[r2SCAN ΔSCF on r2SCAN+rVV10 geometries] adsorbate-free Pt (111) facet, Mo atom (in Cl3MoO; bonded to O and 3 Cl, and to Pt of the surface) of the adsorbed product of the step MoOCl4 → MoOCl3* + Cl*, coverage 0.94 per nm² (remark: not checked against measurements; the program warned about the relaxation's electronic state; the product may have lower forms; about the mean of a spin-split line; less sure for a transition metal in a compound): ΔBE(Mo 3d5/2) vs. Mo bonded to O and 4 Cl in MoOCl4(g) (adsorbate-free surface work function added) = -4.92 eV, initial-state part of the Mo 3d5/2 shift (relative to Mo bonded to O and 4 Cl in gaseous MoOCl4, after adding the adsorbate-free surface's work function) = -1.88 eV, final-state (screening) part of the Mo 3d5/2 shift (relative to Mo bonded to O and 4 Cl in gaseous MoOCl4, after adding the adsorbate-free surface's work function) = -3.04 eV
[PBEsol on rescaled r2SCAN geometries (VASP)] GaP (space group F-43m), interstitial Na at the coherent twin boundary on (111), a rotation twin, charge +1, relative to its lowest site in the bulk on the polar fault's lower-energy side (remark: not checked against measurements; uncertain by about 0.005 eV from the potential step across the fault): relative energy of the site coordinated by 3 P and 3 Ga atoms, 0.1 Å from the fault centre towards the anion-terminated face = -0.520 eV
[LAK on r2SCAN geometries] amorphous ternary oxide containing indium and zinc in a mole ratio of 1 to 5, Zn atom (bonded to 4 O at 1.99 to 2.11 Å), defect-free, quenched sample 5 (remark: such values missed their lab check; a learned potential made the glass): C_Q (e²qQ/h) of ⁶⁷Zn = 34.8 MHz
[GGA-PBEsol] Ag substituting for Cu at the coincidence interface of Al-terminated θ-CuAl2(001) with TiN(001), one solute atom per 0.72 nm², matched at 1:4 surface cells, rotated by 0°, TiN strained by 0.3% and 0.3% (remark: the same calculation in r2SCAN missed its lab check; an idealized interface, with no sites tried inside the TiN): Rice-Wang change in work of separation per solute atom, solute on the TiN fracture surface (negative if embrittling) = 2.41 eV
[GGA-PBEsol] bare GaN(10-10), band of the antisymmetric N-C stretch of CH3 bonded to N (mixed with the rock of CH3 bonded to N; the lower in wavenumber of 2 such; 3 modes per cell) at the reacting site after the step Hf(NMe2)4 → Hf(NMe2)3* + NMe2*, 1.0 nm² cell (remark: the product may have lower forms): intensity-weighted mean harmonic frequency = 1028 cm⁻¹
[r²SCAN] an O vacancy with added H near the interface of amorphous SiO2 on amorphous InGaZnO4, 5.6 Å into the amorphous SiO2 from interface 2 (remark: one site in one model; the passivant doesn't stay bonded at the defect; not checked against measurements): Eb(H) referenced to H interstitial 4.1 Å inside a-SiO2, bound > 0, EF = EV of a-InGaZnO4 = -0.86 eV, E_bind (> 0 if bound) relative to interstitial H 4.1 Å into amorphous SiO2, EF at mid-gap (a-InGaZnO4) = -0.86 eV
[r²SCAN] amorphous In-Ga-Zn oxide (In:Ga:Zn = 1:4:1), In atom (bonded to 5 O; to 6 O without the defect; 3.79 Å from the defect) at an O vacancy (charge +2; the missing O was bonded to 2 Ga and 2 Zn; nearest metals Ga at 2.0 Å, Zn at 2.4 Å, Ga at 2.8 Å, Zn at 2.9 Å and Zn at 3.3 Å) (remark: such values missed their lab check, which had only other elements; a learned potential made the glass; the sign means little, as η is near 1): quadrupole coupling constant C_Q of ¹¹⁵In = 174 MHz, η (EFG) = 0.90
[r2SCAN+rVV10//rev-vdW-DF2] CH2CH2I on the (0001) surface of ruthenium precovered with 4.9 C2H5 species per nm², 1.02 nm² cell (remark: the same calculation in rev-vdW-DF2 missed its lab check on clean surfaces; an adsorbed state may be short-lived; the layer has a lower arrangement that the search missed; the search may have missed a lower arrangement of the layer): ΔEf (vs. CH4(g), HI(g), H2(g)) = 1.36 eV
[HSE] hafnium zirconate (space group Pc), (Al_Zr–Va_O) defect complex, polar orthorhombic phase, Hf and Zr in alternate (001) planes, charge 0, spin 1/2, on the O site with 2 Hf and 2 Zr at a mean 2.19 Å, about C1 symmetry, nucleus: Hf with 6 O at 2.03 to 2.23 Å, 3.52 Å from the atom with the most spin (remark: hardly checked against measurements for such a metal; the isotropic part lacks core polarization): isotropic component of the ¹⁷⁷Hf hyperfine tensor = 83.2 MHz, ¹⁷⁷Hf anisotropic hyperfine parameter b (A∥ = a + 2b) = 10.2 MHz
[PBEsol on HSE06 geometries] nitrided SiO2 on Si(001), Si dangling bond (backed by three Si) with added OH (charge 0; 0.1 Å into the Si from the interface; nearest its centre are O at 0.4 Å, H at 1.1 Å and Si at 1.3 Å) in a stack (remark: atoms' shifts narrowly missed their lab check; one small model of the interface): defect-induced initial-state ΔEB(Si 2p) for one atom at a distance of 1.3 Å from the defect center = 0.47 eV, defect-induced initial-state ΔEB(O 1s) for one atom at a distance of 2.8 Å from the defect center = 0.41 eV, initial-state Si 2p core-electron binding energy shift (ΔCEBE) induced by the defect on one atom lying 3.1 Å from its centre, the lower in value of 2 classes at that radius = -0.13 eV, defect-induced Si 2p core-level binding energy shift (initial-state approximation, single atom at 3.1 Å from the defect centre, higher-valued of 2 groups there) = -0.04 eV, defect-induced initial-state ΔEB(O 1s) for one atom at a distance of 3.1 Å from the defect center = 0.12 eV, defect-induced initial-state ΔEB(Si 2p) for one atom at a distance of 3.2 Å from the defect center = -0.09 eV
[HISS] N dangling-bond defect (two N–Ga back bonds, one N–Al) after F addition, in the interfacial region of Al2O3 on Al0.25Ga0.75N(0001), 1.3 Å into the Al0.25Ga0.75N from interface 2, the N face, (000-1), of Al0.25Ga0.75N against Al2O3 (remark: one site in one model; the site was built around H, so may be tight; a lower structure may be missing; the passivant doesn't stay bonded at the defect; the defect moves or rebonds away from this site; not checked against measurements): F binding energy at fixed charge state q = -1 (free-atom reference, positive = bound) = 2.76 eV, energy gain on capture of a neutral F atom from vacuum (Fermi level at the centre of the Al0.25Ga0.75N gap, positive if exothermic) = 2.76 eV, binding energy relative to an isolated F atom with the Fermi level at the conduction band minimum of Al0.25Ga0.75N (positive = bound) = 4.87 eV
[HISS] 4H-SiC (space group P63mc), Sc on Si's site next to Sc on Si's site, on the quasi-cubic site of Si and the quasi-cubic site of Si, net spin 0 μB at charge 0 and 1 μB at charge -1, in a metastable form at charge -1 (remark: the spin is unsure; may be a broken-symmetry spin state; such values missed their lab check): lattice relaxation energy in charge state 0, starting from the relaxed structure of charge state -1 = 0.48 eV, SHR in charge state 0, from the geometry of charge state -1 = 8.1, effective vibrational energy ħΩ of the charge 0 state along the 0/-1 configuration coordinate = 54 meV, lattice relaxation energy in charge state -1, starting from the relaxed structure of charge state 0 = 0.52 eV, SHR in charge state -1, from the geometry of charge state 0 = 8.6, effective vibrational energy ħΩ of the charge -1 state along the 0/-1 configuration coordinate = 55 meV
[PBEsol on HSE06 geometries] HfO2 (space group Pca21), Ti on Hf's site next to a vacancy of O, charge -1, spin 1/2, on the O site with 4 Hf at a mean 2.18 Å, about C1 symmetry, nucleus: Hf with 7 O at 2.03 to 2.25 Å, 3.91 Å from the atom with the most spin (remark: the electron may be partly the host's own): net unpaired spin inside the atomic Voronoi polyhedron = 0.004 electrons
[PBE0-D3(BJ)//ωB97X-D3(BJ)] gas-phase dissociative ionization e⁻ + Cr(CO)4(PMe3) → Cr(CO)4 + PMe3⁺ + 2 e⁻ (remark: not checked against measurements): 0 K thermochemical limit for the reaction = 9.61 eV
[r2SCAN on HSE06 geometries] wurtzite aluminium nitride, (Hf_Al–Hf_Al) defect complex, charge 0, spin 1, about Cs symmetry, nucleus: N with 3 Al at 1.84 to 1.88 Å and 1 Hf at 2.05 Å, 2.05 Å from the atom with the most spin, mean of 2 alike (remark: the ground state is unsure; in a test radical the isotropic part was over 25% off the all-electron value): ¹⁴N Fermi contact hyperfine constant = 6.02 MHz, nitrogen-14 anisotropic hyperfine parameter (A∥ − a)/2 = 1.07 MHz
[r2SCAN+rVV10] a 4-atom Fe cluster on Si(111), with one CH3 on each top Si atom (remark: this method missed its lab check; reactions weren't searched for, so a lower one may exist): relative energy of the surface-bond-cleaving geometry versus the lowest-lying intact geometry = 1.94 eV
[HSE] Si on C's site near the interface of nitrided SiO2 on the polar faces of 4H-SiC, 0.4 Å into the 4H-SiC from interface 2, the C face, (000-1), of 4H-SiC against nitrided SiO2, at a site bonded to 1 O + 3 Si (remark: one site in one model; a charge may be bound only by the small cell; this method missed its lab check): U_eff (q = 0) = 3.52 eV, U_eff (q = -1) = 0.33 eV
[LC-ωPBE-D3(BJ)/SMD//B3LYP-D4] aqueous cleavage of the Si-O bond of Si(CF3)(OH)2-OSiH3 (a cluster model of a low-k film or a silane's monolayer) by water, 3 further explicit waters, in pure water, associative path (remark: this method missed its lab check): activation free energy at 25 °C (largest rise from the reactants or any earlier minimum) = 45.5 kJ/mol, log10 of the Eyring rate constant per bond (s⁻¹) in pure water at 25 °C = 4.8
[ωB97M-V/SMD//B3LYP-D4] SiH(OH)2-GeH3 + H2O2 reaction in water (Si–Ge bond oxidation, cluster model of SiGe), 3 further explicit waters, etchant at 1 mol/L, an alternative to the lowest path found, multistep oxidation (remark: this method missed its lab check; ωB97M-V's barriers for Ge and SiGe are far above those from measured etch rates): activation free energy at 25 °C (largest rise from the reactants or any earlier minimum) = 100.9 kJ/mol
[r2SCAN-D4/SMD//B3LYP-D4] the aqueous cleavage of the Si-N bond of Si(NHSiH3)F2-NHSiH3 (a cluster model of silicon nitride) by OH⁻ with N(CH3)4⁺, 3 further explicit waters, etchant at 1 mol/L, its parts already together, associative path (remark: this method missed its lab check; ωB97M-V's Si-N barriers are far below those from measured etch rates): activation free energy at 25 °C (largest rise from the reactants or any earlier minimum) = 41.4 kJ/mol, per-bond log10 TST rate (rate in s⁻¹) for 1 M preassociated etchant at T = 25 °C = 5.5
[PBEsol on r2SCAN geometries] cubic rhodium aluminide (space group Pm-3m), Ge_Al, rich limits set by the pure elements or spontaneous vacancies, ignoring other compounds (remark: not checked against measurements): solution energy of Ge under Rh-rich conditions, relative to bulk Ge = -0.54 eV, solution energy of Ge under Al-rich conditions, relative to bulk Ge = 1.39 eV
[HSE] Ge dangling bond backed by two Si and one Ge near the interface of SiO2 on relaxed Si0.25Ge0.75(001), 0.9 Å into the Si0.25Ge0.75 from interface 1, total charge 0, reaction: Ge-H + HF → Ge-F + H2 (remark: one path at one site in one model; an end point may not be fully relaxed; not checked against measurements): ΔEIS relative to a lone neutral passivated DB and HF gas = -0.10 eV, TS energy vs. isolated neutral passivated site + HF(g) = 1.76 eV, energy of the final configuration relative to an isolated uncharged passivated centre and one HF molecule in vacuum = 0.79 eV, asymptotic reaction energy (separated reactants to separated products) = -0.18 eV
[HSE] Si vacancy defect near the (001) Si/Al2O3 interface, 8.6 Å into the Si from interface 2, the lower (001) face of Si against Al2O3, at a site bonded to 4 Si, Fermi level at the VBM of Si, against Si (remark: one site in one model; a nearby site is lower; a lower state of another sort isn't counted; not checked against measurements): formation energy for a defect charge of +2 = 4.31 eV
[a mean-field microkinetic model on rev-vdW-DF2 (worse than guessing on published processes)] thermal ALD of Ni2Al3 on Al-terminated Ni2Al3(10-11) from Ni(Me-amd)2, then Al(CH3CH(CH2)CH3)3, doses: 10 Pa for 2 s then 100 Pa for 10 s, with 5 s purges, Me-amd: N,N'-dimethylacetamidinate (remark: this model missed its lab check; growth from the precursor alone may be false; the precursor already loosens a ligand as it lands; the model has no sink for the precursor's carbon, so any that stays limits growth; saturation is unsure, as dense layers rebuild the surface; no growth of Ni2Al3, with solid C favoured; that may be false, as this functional puts deposition too far uphill; the co-reactant alone keeps depositing its own metal; a gap in growth may be false, as a full layer can jam in the model): net Al atom uptake per ALD cycle at 200 °C = 0.00 atoms/nm², net Ni atom uptake per ALD cycle at 200 °C = 0.00 atoms/nm²
[r2SCAN+rVV10 on rescaled r2SCAN geometries] Nb2N (space group P-31m), interstitial O, under 1 bar of O2, if no compound forms (remark: not checked against measurements; beyond the dilute limit, so only a formal value): log10 of the equilibrium concentration of dissolved O in atoms per host atom at 100 °C = 32.9, log10 of the equilibrium concentration of dissolved O in atoms per host atom at 400 °C = 15.8, log10 of the equilibrium concentration of dissolved O in atoms per host atom at 800 °C = 8.0
[ωB97X-D3(BJ)] protolytic elimination of HCl from Sn(NH2)Cl + NH3 to form Sn(NH2)2 in the gas phase: change in entropy from reactants to products at 298 K and 1 bar = -6.4 J/(mol K), zero-point energy correction to the reaction enthalpy = -10.8 kJ/mol
[PBE0-D3(BJ)//ωB97X-D3(BJ)] gas-phase dissociative ionization e⁻ + SeCl(NEt2) → SeCl⁺ + NEt2 + 2 e⁻ (remark: not checked against measurements): 0 K thermochemical limit for the reaction = 11.54 eV
[CCSD(T)//ωB97X-D3(BJ)] gas-phase electron-impact dissociative ionization HfF4(CO) + e⁻ → CO⁺ + HfF4 + 2e⁻ (remark: not checked against measurements): 0 K thermochemical limit for the reaction = 14.29 eV
[harmonic transition-state theory on RPBE//rev-vdW-DF2] dissociation of adsorbed H2 into 2 adsorbed H on Al-terminated Al3Ta(110) precovered with I at 6.5 atoms/nm², 1.4 nm² cell (remark: the layer has a lower arrangement that the search missed; the layer rearranges into a higher form than its reference, and a lower one may exist; the saddle is mainly another motion than the bond's breaking): lg(k_fwd/s⁻¹) at 200 °C = 0.1, lg(k_fwd/s⁻¹) at 300 °C = 1.9, lg(k_fwd/s⁻¹) at 400 °C = 3.1, log10 of the reactive sticking probability at 300 °C, assuming no blocking by the layer = -10.4
[HSE06-D3(BJ)//r2SCAN+rVV10] (100)-oriented Si0.5Ge0.5 with a 2×1 surface whose dimer atoms each carry one H, etch step F2(g) → F (on the site's neighbour Si) + F (on the site's own Si), with the surface's Si-Si (the named bond) parted (the first reaction of F2 near the Si-Si back bond of (*GeH)(*Si)2SiH), near the site: one Si that starts bonded to Si at 2.35, Si at 2.36, Si at 2.40 and Ge at 2.41 Å, 1.22 nm² cell (remark: its k-points omit Γ, so the gap may be too wide; one random arrangement of the alloy): computed electronic band gap of the thin slab prior to the step, with surface states included = 2.07 eV, slab HOMO energy vs. vacuum before the reaction step = -5.27 eV, vacuum-referenced lowest unoccupied eigenvalue of the slab prior to the step = -3.20 eV, computed post-reaction thin-slab bandgap (products adsorbed, surface states included) = 2.13 eV
[collision-limit rate theory on PW6B95-D3(BJ)//ωB97X-D3(BJ)] protolytic elimination of HCl from InCl2F + HF to form InClF2 in the gas phase (remark: the same calculation in ωB97M-V missed its lab check on rates; no saddle was found, and the real rate may be far lower): log10 of the upper-bound bimolecular rate constant in cm³/(molecule·s) at 100 °C (high-pressure limit) = -17.3, log10 of the upper-bound bimolecular rate constant in cm³/(molecule·s) at 200 °C (high-pressure limit) = -15.6, log10 of the upper-bound bimolecular rate constant in cm³/(molecule·s) at 300 °C (high-pressure limit) = -14.4, log10 of the upper-bound bimolecular rate constant in cm³/(molecule·s) at 400 °C (high-pressure limit) = -13.6
[G0W0@ωB97X-D3(BJ)//ωB97X-D3(BJ)] gaseous RhH(PF3), name: hydrido(trifluorophosphine)rhodium (remark: not checked against measurements): vertical ionization energy from occupied level 13 (counted from the HOMO, degenerate levels as one) = 37.9 eV, vertical ionization energy from occupied level 14 (counted from the HOMO, degenerate levels as one) = 39.4 eV